PBE+D3(BJ) gives HP3-silicon disulfide (110) (8.0 Å thick film) an ionisation energy of 6.76 eV. LDA gives Na₃In₂CoO₆ (010) (C2/m, no. 12) (14.1 Å thick film) (remark: doubtful: it includes the strain energy of another functional's geometry) a surface energy σ of 1.49 J/m2. RPBE gives B3 magnesium oxide a maximum zone-centre vibrational frequency of the computational cell of 505.5 cm^-1. PBEsol predicts that a neutral carbon-site vacancy (V_C) in GeSi₂C₂Sn (I-4m2, no. 119) (30-atom simulation cell) has an electronic density of states near the Fermi level (within about 0.4 eV) of 0.223 states/eV per atom. PBEsol predicts that Ta₂WVO₈ (P2/m, no. 10) (remark: doubtful: it includes the strain energy of another functional's geometry) has a ΔEf of -2.44 eV/atom. HSE06@PBE predicts that B₃AlN₄ (11-20) (P3m1, no. 156) (5.4 Å thick film) has a calculated band gap Eg of 3.75 eV. r2SCAN predicts that LiAlO2 (P41212) has a calculated band gap Eg of 5.50 eV. PET-OMAD-S (machine-learned potential) gives Au₄Ag (Immm, no. 71) a ΔEf of -0.02 eV/atom. rev-vdW-DF2 predicts that HfZrTiSe₆ (R3, no. 146) has a ΔEf of -1.29 eV/atom. SevenNet-0+D3(BJ) (machine-learned potential) gives YScTaNbO8 (P2) a shear modulus (VRH average) of 46.24 GPa, an isotropic Young's modulus in the Voigt–Reuss–Hill (VRH) scheme of 123.2 GPa, a maximum zone-centre vibrational frequency of the computational cell of 790.9 cm^-1, an YScTa₂O₈–YScNb₂O₈ mixing energy (P2 endmembers as reference) of 0.659 meV atom⁻¹, a VRH Poisson's ratio of 0.332 and a longitudinal wave velocity of the polycrystalline aggregate of 5.532 km s⁻¹. PBE gives aluminum replacing germanium (Al_Ge) (site 1 of 2) in Ge₃SiO₈ (C2/m, no. 12) (site fraction 1/9) (remark: doubtful: it includes the strain energy of another functional's geometry) a ΔE_sub of -2.84 eV. PW91 gives TaWSi₄ (010) (Cmmm, no. 65) (11.9 Å thick film) a WF of 4.32 eV. PBEsol predicts that a neutral Ag vacancy (site 1 of 2) in 4H-Ag (P63/mmc) (36-atom cell) has an average displacement of first-nearest-neighbor atoms away from the defect site of -0.026 angstrom and a greatest distance moved by any host atom of 0.030 angstrom. LDA gives bismuth replacing tin (Bi_Sn) (site 2 of 2) in Li₂Sn₅ (P4/mbm, no. 127) (10% Bi-doped) (remark: doubtful) an electronic density of states near the Fermi level (within about 0.4 eV) of 0.306 states/eV per atom. PBE gives the (110) surface of L10 NiFe (P4/mmm) (8.9 Å film) a mean nearest-neighbour (NN) spacing of 2.482 angstrom, a vertical distance between the film's topmost and bottommost nuclei of 7.087 angstrom and a shortest nearest-neighbor distance of 2.466 angstrom. WC gives the (111) surface of cubic Ag2O (Pn-3m) (10.9 Å film) an E_vac − E_CBM of 4.62 eV.